DFT results

We ran PBE on Au5Sn (space group R32) (-2% uniaxial strain along [11-20]) and found that its near-Fermi-level density of states (DOS, window half-width ≈ 0.2 eV) is 0.281 states/eV per atom, its E_strained − E_unstrained is 1.290 meV atom⁻¹ and its stress along the uniaxial loading direction (positive for tension) is -1.098 GPa.
We ran PBE on ZrTiN2 (space group #166) (uniaxial strain ε = -1.2% along [11-20]) and found that its near-Fermi-level density of states (DOS, window half-width ≈ 0.2 eV) is 0.405 states/eV per atom, its E_strained − E_unstrained is 1.823 meV atom⁻¹ and its stress along the uniaxial loading direction (positive for tension) is -4.457 GPa.
We ran PW91 on PdCo3 (space group #166) and found that its near-Fermi-level density of states (DOS, window half-width ≈ 0.2 eV) is 1.162 states/eV per atom, its mean Fermi velocity ⟨vF⟩ is 2.864 10⁵ m/s, its near-EF spin polarization is -71.47 % and its maximum local spin moment is 1.818 μB.
We ran PBE+D3(BJ) on CuSe (cupric selenide) (space group #225) and found that its near-Fermi-level density of states (DOS, window half-width ≈ 0.2 eV) is 0.503 states/eV per atom and its mean Fermi velocity ⟨vF⟩ is 8.424 10⁵ m/s.
When TaCrCN (space group #156) is calculated with PBEsol, the near-Fermi-level density of states (DOS, window half-width ≈ 0.2 eV) is 0.476 states/eV per atom and the mean Fermi velocity ⟨vF⟩ is 2.819 10⁵ m/s.
When TiTaSi2 (space group #187) (-2.4% biaxial strain parallel to (010)) is calculated with PBE, the near-Fermi-level density of states (DOS, window half-width ≈ 0.2 eV) is 0.519 states/eV per atom and the mean Fermi velocity ⟨vF⟩ is 5.425 10⁵ m/s.
We ran PBEsol on fluorite IrO2 (space group Fm-3m) and found that its near-Fermi-level density of states (DOS, window half-width ≈ 0.2 eV) is 0.468 states/eV per atom, its mean Fermi velocity ⟨vF⟩ is 4.627 10⁵ m/s and its total energy with respect to the rutile-type structure is 411.9 meV atom⁻¹.
We ran LAK on KLiBr3 (space group R-3c) and found that its near-Fermi-level density of states (DOS, window half-width ≈ 0.2 eV) is 1.095 states/eV per atom.